ωB97M-V without VV10//ωB97X-D3(BJ) run on gaseous Ni(OH)(iPr-amd), name: (N,N'-diisopropylacetamidinato)(hydroxo)nickel (remark: not checked against measurements) finished: orientationally averaged static electronic polarizability = 21.9 Å³
ωB97M-V without VV10//ωB97X-D3(BJ) run on gaseous MoCl5(OSiMe3), name: pentachloro(trimethylsiloxo)molybdenum (remark: not checked against measurements) finished: orientationally averaged static electronic polarizability = 29.7 Å³